monoclinic Ir2La3O (No. 15)
functional: DFT-r2SCAN
PDOS(EF) of lanthanum 5d orbitals per eV per atom of La: 0.43
PDOS(EF) of lanthanum 4f orbitals per eV per atom of La: 0.049
PDOS(EF) of iridium 5d orbitals per eV per atom of Ir: 0.24
PDOS(EF) of oxygen 2p orbitals per eV per atom of O: 0.037

Y3Ni4Sn2 (C2/m)
functional: DFT-r2SCAN
PDOS(EF) of yttrium 4d orbitals per eV per atom of Y: 0.56
PDOS(EF) of nickel 3d orbitals per eV per atom of Ni: 0.48
PDOS(EF) of tin 5s orbitals per eV per atom of Sn: 0.017
PDOS(EF) of tin 5p orbitals per eV per atom of Sn: 0.38

Sr2Pt3InSi4 (P-4m2)
functional: DFT-r2SCAN
PDOS(EF) of strontium 4d orbitals per eV per atom of Sr: 0.32
PDOS(EF) of platinum 5d orbitals per eV per atom of Pt: 0.23
PDOS(EF) of indium 5s orbitals per eV per atom of In: 0.020
PDOS(EF) of indium 5p orbitals per eV per atom of In: 0.15
PDOS(EF) of silicon 3p orbitals per eV per atom of Si: 0.37

orthorhombic Y2LaP3 (No. 71)
functional: DFT-r2SCAN
PDOS(EF) of lanthanum 5d orbitals per eV per atom of La: 0.055
PDOS(EF) of lanthanum 4f orbitals per eV per atom of La: 0.016
PDOS(EF) of yttrium 4d orbitals per eV per atom of Y: 0.045
PDOS(EF) of phosphorus 3p orbitals per eV per atom of P: 0.058

orthorhombic Pd2Ni3W (No. 65)
functional: DFT-r2SCAN
PDOS(EF) of tungsten 5d orbitals per eV per atom of W: 0.83
PDOS(EF) of nickel 3d orbitals per eV per atom of Ni: 0.38
PDOS(EF) of palladium 4d orbitals per eV per atom of Pd: 0.38

orthorhombic AlZn2Pt2RhZr3 (No. 38)
functional: DFT-r2SCAN
PDOS(EF) of zirconium 4d orbitals per eV per atom of Zr: 0.86
PDOS(EF) of rhodium 4d orbitals per eV per atom of Rh: 0.44
PDOS(EF) of platinum 5d orbitals per eV per atom of Pt: 0.17
PDOS(EF) of zinc 3d orbitals per eV per atom of Zn: 0.011
PDOS(EF) of aluminum 3p orbitals per eV per atom of Al: 0.49

orthorhombic Pt7Sc4Si2 (No. 55)
functional: DFT-r2SCAN
PDOS(EF) of scandium 3d orbitals per eV per atom of Sc: 0.48
PDOS(EF) of platinum 5d orbitals per eV per atom of Pt: 0.18
PDOS(EF) of silicon 3p orbitals per eV per atom of Si: 0.33

hexagonal Au6La2Ca (No. 191)
functional: DFT-r2SCAN
PDOS(EF) of calcium 3d orbitals per eV per atom of Ca: 0.43
PDOS(EF) of lanthanum 5d orbitals per eV per atom of La: 1.26
PDOS(EF) of lanthanum 4f orbitals per eV per atom of La: 0.17
PDOS(EF) of gold 5d orbitals per eV per atom of Au: 0.065

tetragonal Zn2AgMo (No. 123)
functional: DFT-r2SCAN
PDOS(EF) of molybdenum 4d orbitals per eV per atom of Mo: 0.67
PDOS(EF) of silver 4d orbitals per eV per atom of Ag: 0.025
PDOS(EF) of zinc 3d orbitals per eV per atom of Zn: 0.010

hexagonal SnAl3RuNi4La6 (No. 187)
functional: DFT-r2SCAN
PDOS(EF) of lanthanum 5d orbitals per eV per atom of La: 0.90
PDOS(EF) of lanthanum 4f orbitals per eV per atom of La: 0.091
PDOS(EF) of nickel 3d orbitals per eV per atom of Ni: 0.63
PDOS(EF) of ruthenium 4d orbitals per eV per atom of Ru: 0.65
PDOS(EF) of aluminum 3p orbitals per eV per atom of Al: 0.61
PDOS(EF) of tin 5s orbitals per eV per atom of Sn: 0.008

orthorhombic RhTiAs (No. 62)
functional: DFT-r2SCAN
PDOS(EF) of titanium 3d orbitals per eV per atom of Ti: 0.23
PDOS(EF) of rhodium 4d orbitals per eV per atom of Rh: 0.13
PDOS(EF) of arsenic 4s orbitals per eV per atom of As: 0.001
PDOS(EF) of arsenic 4p orbitals per eV per atom of As: 0.031

Zr11Pt4Zn9 (Cmmm)
functional: DFT-r2SCAN
PDOS(EF) of zirconium 4d orbitals per eV per atom of Zr: 0.79
PDOS(EF) of platinum 5d orbitals per eV per atom of Pt: 0.19
PDOS(EF) of zinc 3d orbitals per eV per atom of Zn: 0.010